DFT results

When ordered Ga1.5Al1.5P2Bi [Pmm2, orthorhombic] (in the Ga3Al3P4Sb2 lattice) is calculated with vdW-DF-C09, the calculated band gap is 0.29 eV.
We ran TPSSh on GaCuI4 [I-4, tetragonal] (in the CuAlI4 lattice) and found that its calculated band gap is 2.49 eV.
We ran HSE06 hybrid DFT on TlRbI2O6 [Pm, monoclinic] (in the KRbI2O6 lattice) and found that its calculated band gap is 3.92 eV.
When InLi5F8 [I-4m2, tetragonal] is calculated with HSE06 hybrid DFT, the calculated band gap is 7.57 eV.
When AgCuCdSiTe4 [I-4] (-1% biaxial strain in the (110) plane) is calculated with HSE06 hybrid DFT, the calculated band gap is 1.13 eV.
When SrV2O6 [C2/m] is calculated with HSE06 hybrid DFT, the calculated band gap is 4.46 eV.
We ran HSE06 hybrid DFT on IrZrAs [F-43m, cubic] (in the TiIrAs lattice) and found that its calculated band gap is 2.29 eV.
When ordered Mg0.5Zn0.25Cd0.25Se [Cm, monoclinic] is calculated with WC, the calculated band gap is 1.58 eV.
When NbCu [P2/m] is calculated with optB88-vdW, the calculated band gap is 0.00 eV.
We ran DFT-LDA on AlPS2Se2 [P1] and found that its calculated band gap is 1.31 eV.
We ran HSE06 hybrid DFT on CuAu-ordered copper aluminium disulphide and found that its calculated band gap is 2.78 eV. Experiment gives CuAlS2 (chalcopyrite, I-42d) a band gap of 3.5 eV (direct).
We ran AM05 on Zn4Mg3O7 [R3m, rhombohedral] ((0001)-plane biaxial strain: +2%) and found that its calculated band gap is 1.41 eV.
When SnNiF6 [R-3, rhombohedral] (under uniaxial strain of -3% in the [0001] direction, other dimensions fixed) is calculated with DD-r2SCANH, the calculated band gap is 8.49 eV.
We ran DFT (PBEsol) on Ni2RuMo [Pmm2, orthorhombic] and found that its calculated band gap is 0.00 eV.
We ran r2SCAN0 on cubic antiperovskite Sr3GeO and found that its calculated band gap is 1.00 eV.
When Sr2As2O2Se3 [C2/m, monoclinic] is calculated with HSE06 hybrid DFT, the calculated band gap is 1.39 eV.